According to ωB97X-D3(BJ), the gas-phase reaction RuO4 + Si(OH)(NH2)3 → RuO3(OSi(NH2)3)(OH) (second reactant: a molecular model of a silanol on nitride; surface modeled: silicon nitride) (remark: a species has a lower, rearranged form) has a distance in the product between the formerly bonded H and O atoms of 2.17 angstrom, a BO_Mayer(H–O) of the broken bond in the product of 0.00, a Ru-O distance in the product (new bond) of 1.94 angstrom, a Mayer bond order between the newly bonded Ru and O atoms in the product of 0.80, a H-O distance in the product (new bond) of 0.99 angstrom and a Mayer bond order between the newly bonded H and O atoms in the product of 0.90. At the ωB97X-D3(BJ) level, the transition state of the gas-phase reaction Mo(CO)5 + C6H5OH → MoH(OC6H5)(CO)5 (singlet path; second reactant: a molecular model of a phenolic hydroxyl; surface modeled: an oxidised carbon mask, or a resist) shows a breaking H–O bond length of 1.58 angstrom, a H–O Mayer BO (bond being broken) of 0.19, a r(Mo–H) for the bond being formed of 1.71 angstrom, a MBO(Mo···H) for the bond being formed of 0.50, a r(Mo–O) for the bond being formed of 2.19 angstrom and a MBO(Mo···O) for the bond being formed of 0.49. At the ωB97X-D3(BJ) level, the complex between the products CH3OH and Si(OH)(OSiH3)3 of the gas-phase reaction of H2O with Si(OCH3)(OSiH3)3 (singlet; second reactant: a molecular model of a methoxy group; surface modeled: silica) shows a H-O bond length (bond that breaks during the reaction) of 2.09 angstrom, a Mayer bond order of the H–O bond broken in the reaction of 0.00, a Si-O bond length (bond that breaks during the reaction) of 2.97 angstrom, a Mayer bond order of the Si–O bond broken in the reaction of 0.04, a H–O separation for the bond created by the reaction of 0.97 angstrom and a Mayer bond index of the H-O bond that the reaction creates of 0.95. At the ωB97X-D3(BJ) level, the reactant complex of the gas-phase protolysis Rh(acac)3 + HCl → Rh(acac)2Cl + Hacac (singlet; Hacac: acetylacetone (enol), acac: acetylacetonate) shows a H–O separation for the bond created by the reaction of 1.77 angstrom and a Mayer bond index of the H-O bond that the reaction creates of 0.04. At the ωB97X-D3(BJ) level, the reactant complex of the gas-phase protolysis Rh(acac)(cod) + HCl → Rh(cod)Cl + Hacac (singlet; Hacac: acetylacetone (enol), acac: acetylacetonate, cod: 1,5-cyclooctadiene) shows a H–O separation for the bond created by the reaction of 1.70 angstrom and a Mayer bond index of the H-O bond that the reaction creates of 0.07. According to ωB97X-D3(BJ), the gas-phase reaction MoOF4 + B(OH)(OSiH3)2 → Mo(OB(OSiH3)2)(OH)F4 (second reactant: a molecular model of boron's hydroxyl; surface modeled: silica) has a distance in the product between the formerly bonded H and O atoms of 2.47 angstrom, a BO_Mayer(H–O) of the broken bond in the product of 0.00, a Mo-O distance in the product (new bond) of 1.87 angstrom, a Mayer bond order between the newly bonded Mo and O atoms in the product of 0.88, a H-O distance in the product (new bond) of 0.98 angstrom and a Mayer bond order between the newly bonded H and O atoms in the product of 0.91. At the ωB97X-D3(BJ) level, the product complex of the gas-phase silylation Co(acac)2 + SiH4 → Co(SiH3)(acac) + Hacac (quartet; Hacac: acetylacetone (enol), acac: acetylacetonate) shows a H–O separation for the bond created by the reaction of 1.00 angstrom and a Mayer bond index of the H-O bond that the reaction creates of 0.90. According to ωB97X-D3(BJ), the TS of Si(OCH3)3(CH2CH2CH3) + Si(OH)2(OSiH3)2 → Si(OCH3)2(CH2CH2CH3)(OSi(OH)(OSiH3)2) + CH3OH (gas phase) (singlet path; second reactant: a molecular model of a geminal silanol; surface modeled: silica) has a r(H–O) for the bond being formed of 1.14 angstrom and a MBO(H···O) for the bond being formed of 0.55. According to ωB97X-D3(BJ), the gas-phase reaction CH3C(O)OH + SiCl(OSiH3)3 → HCl + Si(OSiH3)3(OC(O)(CH3)) (second reactant: a molecular model of a chloride; surface modeled: silica) has a distance between the H and O atoms of the reacting bond in the first reactant of 0.97 angstrom, a Mayer bond index for the H-O bond that reacts in the first reactant of 0.95, a reacting Si-Cl bond distance in reactant 2 of 2.06 angstrom, a MBO(Si–Cl) for the reacting bond in the second reactant of 1.12 and a Hirshfeld stockholder charge on the Si atom where the second reactant reacts of 0.57 e. According to ωB97X-D3(BJ), the gas-phase addition pathway from WOCl4 + CH3OH to W(CH3O)(OH)Cl4 has a distance in the product between the formerly bonded H and O atoms of 4.25 angstrom, a BO_Mayer(H–O) of the broken bond in the product of 0.00, a W-O distance in the product (new bond) of 1.81 angstrom, a Mayer bond order between the newly bonded W and O atoms in the product of 1.33, a H-O distance in the product (new bond) of 0.96 angstrom and a Mayer bond order between the newly bonded H and O atoms in the product of 0.92. According to ωB97X-D3(BJ), the transition state of the gas-phase silylation Ir(acac)(cod) + SiH4 → Ir(SiH3)(cod) + Hacac (singlet path, step 2 of 2; Hacac: acetylacetone (enol), acac: acetylacetonate, cod: 1,5-cyclooctadiene) has a H–O separation for the bond created by the reaction of 1.51 angstrom and a Mayer bond index of the H-O bond that the reaction creates of 0.11. According to ωB97X-D3(BJ), the gas-phase reaction Al(CH3CH(CH3)O)(CH3)2 + Si(OH)(CH3)(OSiH3)2 → Al(OSi(CH3)(OSiH3)2)(CH3)2 + CH3CH(CH3)OH (second reactant: a molecular model of a silanol beside a methyl; surface modeled: a low-k organosilicate) has a H-O distance (new bond, second product) of 0.96 angstrom and a Mayer bond order of the new H-O bond in the second product of 0.98. According to ωB97X-D3(BJ), the precursor complex of the gas-phase MoOF4 + HOSiH2OSiH2OH reaction yielding Mo(OSiH2OSiH2OH)(OH)F4 (singlet; path: proton relay through the neighboring OH; second reactant: a molecular model of a pair of neighbouring silanols; surface modeled: silica) has a H-O bond length (bond that breaks during the reaction) of 0.97 angstrom, a Mo–O separation for the bond created by the reaction of 2.37 angstrom, a Mayer bond index of the Mo-O bond that the reaction creates of 0.28, a bond distance d_H–O of the shorter bond created by the reaction of 2.53 angstrom, a hydrogen–oxygen Mayer bond order for the shorter bond formed during the reaction of 0.03 and a H···O separation for the longer bond made in the reaction of 4.53 angstrom. At the ωB97X-D3(BJ) level, the transition state of the gas-phase reaction MoCp2 + SiH3OH → MoH(OSiH3)Cp2 (singlet path; second reactant: a molecular model of a lone silanol, in its smallest model; surface modeled: silica) shows a breaking H–O bond length of 1.23 angstrom, a H–O Mayer BO (bond being broken) of 0.41, a r(Mo–H) for the bond being formed of 1.79 angstrom, a MBO(Mo···H) for the bond being formed of 0.45, a r(Mo–O) for the bond being formed of 2.22 angstrom and a MBO(Mo···O) for the bond being formed of 0.28. At the ωB97X-D3(BJ) level, the gas-phase reaction CH3C(O)OH + Si(OCH3)(OSiH3)3 → CH3OH + Si(OSiH3)3(OC(O)(CH3)) (second reactant: a molecular model of a methoxy group; surface modeled: silica) shows a length of the newly formed H–O bond in the first product of 0.96 angstrom, a Mayer bond order of the first product's new hydrogen–oxygen bond of 0.98, a Si-O distance (new bond, second product) of 1.68 angstrom, a Mayer bond order of the new Si-O bond in the second product of 1.11 and a reaction-site Si charge in product 2 (Hirshfeld partitioning) of 0.62 e. At the ωB97X-D3(BJ) level, the gas-phase addition pathway from MoOF4 + H2O to Mo(OH)2F4 shows a distance in the product between the formerly bonded H and O atoms of 4.10 angstrom, a BO_Mayer(H–O) of the broken bond in the product of 0.00, a Mo-O distance in the product (new bond) of 1.83 angstrom, a Mayer bond order between the newly bonded Mo and O atoms in the product of 1.19, a H-O distance in the product (new bond) of 0.97 angstrom and a Mayer bond order between the newly bonded H and O atoms in the product of 0.93. According to ωB97X-D3(BJ), the precursor complex of the gas-phase H2O + Si(O)(OSiH3)2 reaction yielding Si(OH)2(OSiH3)2 (singlet; second reactant: a molecular model of a silanone, which is an Si=O; surface modeled: silica) has a H-O bond length (bond that breaks during the reaction) of 0.98 angstrom, a Mayer bond order of the H–O bond broken in the reaction of 0.91, a H–O separation for the bond created by the reaction of 2.35 angstrom, a Mayer bond index of the H-O bond that the reaction creates of 0.03, a Si–O separation for the bond created by the reaction of 1.93 angstrom and a Mayer bond index of the Si-O bond that the reaction creates of 0.60. According to ωB97X-D3(BJ), the reactant complex of the gas-phase reaction Mo(cyclo[CH2CHCHCHCHCHCH])(CO)2 + SiF(OH)(OSiH3)2 → MoH(cyclo[CH2CHCHCHCHCHCH])(OSiF(OSiH3)2)(CO)2 (singlet; second reactant: a molecular model of a silanol beside a fluoride; surface modeled: silica) has a H-O bond length (bond that breaks during the reaction) of 0.96 angstrom, a Mayer bond order of the H–O bond broken in the reaction of 0.91, a Mo–H separation for the bond created by the reaction of 2.84 angstrom, a Mayer bond index of the Mo-H bond that the reaction creates of 0.00, a Mo–O separation for the bond created by the reaction of 2.29 angstrom and a Mayer bond index of the Mo-O bond that the reaction creates of 0.18. At the ωB97X-D3(BJ) level, the transition-state structure for vapor-phase formation of CH3C(O)OSiH2OSiH2OSiH2OSiH2OH from CH3C(O)OH and cyclo-(OSiH2OSiH2OSiH2OSiH2) (singlet path; second reactant: a molecular model of a siloxane ring of four Si; surface modeled: silica) shows a breaking H–O bond length of 1.41 angstrom, a H–O Mayer BO (bond being broken) of 0.32, a breaking Si–O bond length of 1.90 angstrom, a Si–O Mayer BO (bond being broken) of 0.62, a r(H–O) for the bond being formed of 1.05 angstrom and a MBO(H···O) for the bond being formed of 0.71. At the ωB97X-D3(BJ) level, the transition state of the gas-phase reaction MoOCl4 + Si(OOH)(OSiH3)3 → Mo(OOSi(OSiH3)3)(OH)Cl4 (singlet path; second reactant: a molecular model of a hydroperoxide; surface modeled: silica) (remark: another of the model's groups binds in the highest saddle, which may lie too low) shows a breaking H–O bond length of 1.31 angstrom, a H–O Mayer BO (bond being broken) of 0.37, a r(Mo–O) for the bond being formed of 2.18 angstrom, a MBO(Mo···O) for the bond being formed of 0.55, a r(H–O) for the bond being formed of 1.16 angstrom and a MBO(H···O) for the bond being formed of 0.54. According to ωB97X-D3(BJ), the reactant complex of the gas-phase reaction Hf(CH3O)(MeCp)2(CH3) + SiH3OH → Hf(OSiH3)(MeCp)2(CH3) + CH3OH (singlet; second reactant: a molecular model of a lone silanol, in its smallest model; surface modeled: silica) has a H–O separation for the bond created by the reaction of 1.71 angstrom and a Mayer bond index of the H-O bond that the reaction creates of 0.07. At the ωB97X-D3(BJ) level, the gas-phase addition OsO4 + H2O → OsO3(OH)2 shows a distance in the product between the formerly bonded H and O atoms of 3.24 angstrom, a BO_Mayer(H–O) of the broken bond in the product of 0.00, an Os-O distance in the product (new bond) of 1.90 angstrom, a Mayer bond order between the newly bonded Os and O atoms in the product of 0.99, a H-O distance in the product (new bond) of 0.97 angstrom and a Mayer bond order between the newly bonded H and O atoms in the product of 0.96. At the ωB97X-D3(BJ) level, the reactant complex of the gas-phase protolysis Ir(acac)(CO)2 + CH3OH → Ir(CH3O)(CO)2 + Hacac (singlet; Hacac: acetylacetone (enol), acac: acetylacetonate) shows a H–O separation for the bond created by the reaction of 1.51 angstrom and a Mayer bond index of the H-O bond that the reaction creates of 0.23.